First-principles data

crystal & space group & system & theory & remark & result \\
\hline
CaEuAl$_8$ & Cmmm, orthorhombic & cell parameters taken from SrEuAl$_8$ & PBE & doubtful & density of states within about 0.2 eV of the Fermi level 0.343 states/eV per atom; spin polarisation near the Fermi level 20.47 % \\
hcp Cu & P63/mmc & - & PBEsol & doubtful & density of states within about 0.2 eV of the Fermi level 0.324 states/eV per atom \\